Simulation summary

## C21H14N2O3 in No. 4
r²SCAN with spin–orbit coupling results
magnitude of the valence-band spin splitting: 0.00 meV
SOC-induced conduction-band spin splitting: 0.00 meV

## BeCu2GeS4 in No. 121
r²SCAN with spin–orbit coupling results
magnitude of the valence-band spin splitting: 0.00 meV
SOC-induced conduction-band spin splitting: 0.00 meV

## LiBaLaSe3 in Cmcm
r²SCAN with spin–orbit coupling results
magnitude of the valence-band spin splitting: 0.00 meV
valence-band spin-splitting strength α_v: 0.00 eV Å
SOC-induced conduction-band spin splitting: 0.00 meV
coefficient α of the linear-in-k spin splitting in the conduction band: 0.00 eV Å

## fibrous red P in P-1
r²SCAN with spin–orbit coupling results
magnitude of the valence-band spin splitting: 0.00 meV
valence-band spin-splitting strength α_v: 0.00 eV Å
SOC-induced conduction-band spin splitting: 0.00 meV
coefficient α of the linear-in-k spin splitting in the conduction band: 0.00 eV Å